Computed values

Crystal & Case & Method & Remark & 0 K thermochemical threshold energy [eV] \\
\hline
gas-phase ion-pair formation e⁻ + PhEt → C8H9⁺ (SMILES C[CH]c1ccccc1) + H⁻ + e⁻ & parent molecule: ethylbenzene & r2SCAN-D4//ωB97X-D3(BJ) & not checked against measurements & 9.60 \\